## reaction Al(CH3CH(CH2)CH3)3* + Ni(tmeda)Cl2* → Al(CH3CH(CH2)CH3)3Cl* + Ni(tmeda)Cl* on Al/Ni-terminated NiAl(110), tmeda: tetramethylethylenediamine
rev-vdW-DF2 results
remark: this method missed its lab check; only an estimate, as no saddle converged
E_TS − E_IS, with the reactants adsorbed separately as the initial state: 0.10 eV

## the reaction Al(CH3)3Cl* + WCl5* → Al(CH3)2Cl* + W(CH3)Cl5* on W(110)
RPBE//rev-vdW-DF2 results
remark: a bond is so stretched that an adsorbate may be little more than its pieces; the path may not begin at the reactant's pose; only an estimate, as no saddle converged; the top lies below the separated reactants or products
E_TS − E_IS, with the reactants adsorbed separately as the initial state: 1.95 eV

## CH3C(C)CHC(CH3)CHO* + O* → CH3C(C)CHC(CH3)CO* + OH* step on the (0001) surface of Ru
r²SCAN+rVV10//rev-vdW-DF2 results
remark: the same calculation in rev-vdW-DF2 missed its lab check; a lower path, on which other bonds change too, may exist
E_TS − E_IS, with the reactants adsorbed separately as the initial state: 1.72 eV

## CHCCHCHCHO* + O* → CHCCHCHCO* + OH* step on the (110) surface of Mo
optB88-vdW//rev-vdW-DF2 results
remark: the same calculation in rev-vdW-DF2 missed its lab check
E_TS − E_IS, with the reactants adsorbed separately as the initial state: 1.47 eV

## reaction Ir(acac)3* + H* → Ir(acac)2* + Hacac* on Ir(211), Hacac: acetylacetone (enol), acac: acetylacetonate
rev-vdW-DF2 results
remark: this method missed its lab check; the path may rise further; only an estimate, as no saddle converged
E_TS − E_IS, with the reactants adsorbed separately as the initial state: 2.12 eV

## ScCl3_ads + Al_ads → ScCl2_ads + AlCl_ads on (Al,Sc)-terminated Al3Sc(111)
r²SCAN+rVV10//rev-vdW-DF2 results
remark: the same calculation in rev-vdW-DF2 missed its lab check
E_TS − E_IS, with the reactants adsorbed separately as the initial state: 0.94 eV

## reaction TiCp2* + H* → Ti(Cp)* + CpH* on Al-terminated Al3Ti(110)
rev-vdW-DF2 results
remark: this method missed its lab check; a bond is so stretched that an adsorbate may be little more than its pieces; a lower path, on which other bonds change too, may exist; the barrier may be far too high, as the path may not begin at the reactant's lowest pose; the path may not begin at the reactant's pose; DFT didn't follow the whole path
E_TS − E_IS, with the reactants adsorbed separately as the initial state: 0.82 eV

## reaction of adsorbed NH with adsorbed O to give adsorbed OH and adsorbed N on the Si-terminated (10-12) surface of TaSi2
r²SCAN+rVV10//rev-vdW-DF2 results
remark: the same calculation in rev-vdW-DF2 missed its lab check; the surface itself rearranges
E_TS − E_IS, with the reactants adsorbed separately as the initial state: 1.25 eV

## CoH* + H* → Co* + H2* over the Al/Co-terminated CoAl (110) surface
r²SCAN+rVV10//rev-vdW-DF2 results
remark: the same calculation in rev-vdW-DF2 missed its lab check; the energy of spin polarization is rev-vdW-DF2's; the program warned about an electronic state; may be too high, as its change with spin is borrowed; probably too high; only an estimate, as no saddle converged; the slab's lower magnetic state isn't used
E_TS − E_IS, with the reactants adsorbed separately as the initial state: 1.33 eV

## reaction cod* + O* → cyclo[CH2CH2CHCHCH2CHCHCH]* + OH* on Cu(111), cod: 1,5-cyclooctadiene
r²SCAN+rVV10//rev-vdW-DF2 results
remark: the same calculation in rev-vdW-DF2 missed its lab check
E_TS − E_IS, with the reactants adsorbed separately as the initial state: 0.57 eV

## TiBr4(ads) + AlCl3(ads) → AlBrCl3(ads) + TiBr3(ads) on Al-terminated γ-TiAl(110)
r²SCAN+rVV10//rev-vdW-DF2 results
remark: the same calculation in rev-vdW-DF2 missed its lab check; close to its periodic image, so may depend on the cell's size; the slab's lower magnetic state isn't used; further bonds break past the saddle
E_TS − E_IS, with the reactants adsorbed separately as the initial state: 0.93 eV

## the reaction Ta(CH3)2* + H* → Ta(CH3)* + CH4* on Al-terminated Al3Ta(110)
optB88-vdW//rev-vdW-DF2 results
remark: the same calculation in rev-vdW-DF2 missed its lab check; a lower minimum lies just before the saddle
E_TS − E_IS, with the reactants adsorbed separately as the initial state: 0.81 eV

## surface step MoH2* + H* ⟶ MoH* + H2* on Mo3Si(110) terminated by Si
optB88-vdW//rev-vdW-DF2 results
remark: the same calculation in rev-vdW-DF2 missed its lab check
E_TS − E_IS, with the reactants adsorbed separately as the initial state: 0.19 eV

## adsorbed MoBr2 + adsorbed H → adsorbed MoBr + adsorbed HBr on Si-terminated tetragonal MoSi2(112)
RPBE//rev-vdW-DF2 results
E_TS − E_IS, with the reactants adsorbed separately as the initial state: 1.79 eV

## surface step Si2H6* + I* ⟶ SiH3SiH2* + HI* on NbSi2(10-12) terminated by Si
optB88-vdW//rev-vdW-DF2 results
remark: the same calculation in rev-vdW-DF2 missed its lab check; only an estimate, as no saddle converged
E_TS − E_IS, with the reactants adsorbed separately as the initial state: 1.25 eV

## the reaction TiCl4* + Si* → TiCl3* + SiCl* on Si-terminated TiSi(210) (axes b < c < a)
RPBE//rev-vdW-DF2 results
remark: a lower minimum lies just before the saddle
E_TS − E_IS, with the reactants adsorbed separately as the initial state: 0.91 eV

## the reaction Rh(CH3)(PF3)2* + H* → Rh(PF3)2* + CH4* on Rh(211)
RPBE//rev-vdW-DF2 results
remark: the barrier may be far too high, as the path may not begin at the reactant's lowest pose
E_TS − E_IS, with the reactants adsorbed separately as the initial state: 0.90 eV

## reaction of adsorbed Ta(NH)Br2 with adsorbed H to form adsorbed Ta(NH)Br and HBr on the N-terminated (10-11) surface of ε-TaN
r²SCAN+rVV10//rev-vdW-DF2 results
remark: the same calculation in rev-vdW-DF2 missed its lab check; a much lower path may exist; only an estimate, as no saddle converged
E_TS − E_IS, with the reactants adsorbed separately as the initial state: 4.05 eV

## reaction of adsorbed NH with adsorbed O to give adsorbed OH and adsorbed N on the Si-terminated (111) surface of NiSi2
r²SCAN+rVV10//rev-vdW-DF2 results
remark: the same calculation in rev-vdW-DF2 missed its lab check; a lower minimum lies just before the saddle; the top lies below the separated reactants or products
E_TS − E_IS, with the reactants adsorbed separately as the initial state: -0.16 eV

## N(CH3)2* + NH3* -> HN(CH3)2* + NH2* on N/Ti-terminated TiN (100)
rev-vdW-DF2 results
remark: this method missed its lab check; a lower minimum lies just before the saddle; the top lies below the separated reactants or products
E_TS − E_IS, with the reactants adsorbed separately as the initial state: -0.11 eV

## IrCl(ad) + H(ad) → Ir(ad) + HCl(ad) on IrSi(011) (Si termination, b < a < c)
rev-vdW-DF2 results
remark: this method missed its lab check; only an estimate, as no saddle converged
E_TS − E_IS, with the reactants adsorbed separately as the initial state: 1.65 eV

## elementary step *Pt(CH2CHCH2)2 + *H → *Pt(CH2CHCH2) + *CH3CHCH2 on the Si-terminated (011) surface of PtSi (b < a < c setting)
rev-vdW-DF2 results
remark: this method missed its lab check; the saddle is only one stage's, and another may be higher; DFT didn't follow the whole path
E_TS − E_IS, with the reactants adsorbed separately as the initial state: 1.88 eV